Simulation summary

InGaZnO4 (amorphous, initially bare) after HBr adsorption to a surface coverage of 6.0 per square nanometer, 1.16 nm² surface cell by r2SCAN+rVV10 (remark: a rebuilt layer, which a real surface needn't reach; from a provisional projection; one patch of a glass that a learned potential made) → mean ICOHP of the intact back bonds to O before the modification (lifted surface Zn bonded to 3 Br of the added atoms) -2.58 eV, mean ICOHP of the intact back bonds to O after the modification (lifted surface Zn bonded to 3 Br of the added atoms) -1.20 eV
OH-terminated amorphous Al2O3 (7.2 OH nm⁻²), surface O atom (bonded to 3 Al; 3.0 Å below the adsorbate-free surface's top heavy atom) beside reacted HI (split into I (with no bond to the surface) and H (on O)), areal coverage of 0.90 per square nanometer by r2SCAN+rVV10 (remark: one small patch, and a learned potential made the glass; the surface is metastable, as it has a lower form; other products may be lower) → shortest bond length O-Al 1.75 Å, longest bond length O-Al 1.87 Å
the reactant complex of the gas-phase protolysis NbBr5 + N2H4 → Nb(NH2NH)Br4 + HBr, singlet by r2SCAN-D4//ωB97X-D3(BJ) (remark: not checked against measurements) → enthalpy at 298 K relative to the separated reactants -112.6 kJ/mol
Pca2_1 HfO2 (111) slab in vacuum (2 cation layers), polar axis along c, 4 H2O adsorbed on each surface and 1 H⁺ transferred from the positive to the negative surface per 45 Å² cell by one-shot HSE06 on r2SCAN+rVV10 orbitals and geometries (remark: not checked against measurements; the lowest empty level may be a vacuum state; some molecules are loosely bound and turn easily; sensitive to the arrangement of H; the k-mesh can miss a band edge) → electron affinity (polarization's positive face) 1.56 eV, electron affinity (polarization's negative face) 0.53 eV, computed band gap (counting any surface states) 5.40 eV